DFT results

Crystal; Symmetry; Method; Net magnetic moment [μB per atom]
orthorhombic O₃₂Sr₂₃YZr₄; Cmmm, orthorhombic; DFT (r2SCAN); 0.00